## Fe2RhBO6 (space group P212121)
r2SCAN+U results
magnetization M: 0.00 Bohr magnetons per atom

## Pt8Sn (space group I4/mmm)
r2SCAN results
crystallographic density Dx: 19.75 g/cm3
decomposition energy ΔEd (compound minus competing phases): 5 meV/atom
crystal binding energy relative to isolated atoms: 5.58 eV atom⁻¹
electronic density of states at the Fermi level N(EF): 1.00 per eV per atom

## Ge3SiTe4 (space group Pmn21)
r2SCAN+rVV10 results
volume: 26.3 Å3/atom

## zincblende MgTe
r2SCAN results
magnetization M: 0.00 Bohr magnetons per atom

## Sr4TcO6 (space group R-3c)
HSE06 results
theoretical electronic band gap: 3.14 eV

## Co2SeS3 (space group R-3)
r2SCAN results
bulk modulus B0: 109 GPa

## TlMg5Cd2InTe8 (space group P21/m)
r2SCAN results
theoretical electronic band gap: 1.53 eV

## CsGdIn7Ga3Te12 (space group I222)
r2SCAN+rVV10 results
formation energy from the elements: -0.53 eV atom⁻¹

## SrPr2Sc2O7 (space group Cmc21)
HSE06 results
remark: 4f levels left out
theoretical direct band gap: 5.56 eV

## GeTeSe (space group Pna21)
r2SCAN+rVV10 results
formation energy from the elements: -0.13 eV atom⁻¹

## half-Heusler TiPtGe (space group F-43m)
r2SCAN results
crystallographic density Dx: 9.97 g/cm3
decomposition energy ΔEd (compound minus competing phases): -234 meV/atom
crystal binding energy relative to isolated atoms: 5.71 eV atom⁻¹

## NaLiLa4Co2O12 (space group R-3)
HSE06 results
theoretical electronic band gap: 1.89 eV

## RaNbO3 (space group Pm-3m), (100) surface
r2SCAN+rVV10 results
E_surf: 1.40 J m⁻²

## Hf5CuAu3 (space group I4mm)
r2SCAN results
remark: the magnetic order is undecided
maximum magnetic moment on an individual atom: 0.27 μB
saturation magnetic polarisation Js: 0.00 T
absolute value of the spin polarization at EF: 0.00 %
energy of the lowest non-ferromagnetic order relative to the ferromagnetic state: -2 meV per magnetic atom

## Eu4ZrN4 (space group C2/c), (010) surface
r2SCAN results
E_surf: 0.67 J m⁻²

## LuWN3 (space group C2/c)
LDA results
volume: 14.2 Å3/atom

## NiZn3 (space group P63cm)
r2SCAN results
magnetization M: 0.00 Bohr magnetons per atom

## Sc2HfPd2Sn (space group I41/amd)
r2SCAN results
volume: 19.7 Å3/atom

## GdAl23GeSi5O48 (space group Pm), (20-1) surface
r2SCAN results
E_surf: 1.31 J m⁻²

## BaPdCu (space group Imma)
a learned potential, on slabs that it relaxed and DFT didn't results
weighted surface energy ⟨γ⟩ from the Wulff construction (slabs optimised with an ML potential, not with DFT): 0.64 J m⁻²
relative area of the predominant {hkl} family on the equilibrium crystal shape (ECS), from MLIP-optimized slabs without DFT reoptimization: 18 %
flatness of the Wulff polyhedron based on surface slabs relaxed only with a machine-learned force field: 1.03
equilibrium morphology elongation (slabs optimised with an ML potential, not with DFT): 1.02
Wulff shape sphericity (MLIP-relaxed slabs, no DFT relaxation): 0.97

## ZrSiSb (space group P4/nmm), (001) surface
r2SCAN results
E_surf: 0.85 J m⁻²

## ZrSb2O7 (space group C2/c)
r2SCAN results
bulk modulus B0: 163 GPa

## PbO (space group I4/mmm)
r2SCAN results
crystallographic density Dx: 6.54 g/cm3
decomposition energy ΔEd (compound minus competing phases): 28 meV/atom
crystal binding energy relative to isolated atoms: 4.02 eV atom⁻¹
observed: PbO (phase not stated): cohesive energy = 661.5 kJ/mol (standard enthalpy of atomisation at 298 K); PbO (tetragonal, P4/nmm): density = 9.355 g/cm³

## NaNbTe2 (space group R3m)
r2SCAN+rVV10 results
remark: another defect is cheaper
minimum anti-site pair energy: 4.04 eV

## CoSbSe (space group Pbca)
r2SCAN+rVV10 results
crystallographic density Dx: 7.95 g/cm3
decomposition energy ΔEd (compound minus competing phases): 5 meV/atom
crystal binding energy relative to isolated atoms: 3.82 eV atom⁻¹
observed: CoSbSe (marcasite type, Pnnm): density = 7.68 g/cm³ (298 K, X-ray density)

## Hf2Zr7InC8Sb (space group P3m1)
r2SCAN results
bulk modulus B0: 178 GPa

## KAlTa4Te4 (space group P4/m)
r2SCAN+rVV10 results
volume: 37.5 Å3/atom

## LiBiSe2 (space group Fd-3m)
DD-r2SCANH with spin-orbit coupling results
bandgap difference (lowest direct − fundamental, DD-r2SCANH): 0.24 eV

## Cs4Ti3Cl10 (space group Cmce)
r2SCAN+U results
crystallographic density Dx: 3.24 g/cm3
decomposition energy ΔEd (compound minus competing phases): 17 meV/atom

## K2MgSiO4 (space group Pca21)
r2SCAN results
magnetization M: 0.00 Bohr magnetons per atom

## Bi4AuMo2ReO16 (space group P2)
HSE06 results
theoretical direct band gap: 0.39 eV

## CuHgBe2InTe5 (space group P1)
r2SCAN results
shear modulus G: 26 GPa
tensile modulus: 66 GPa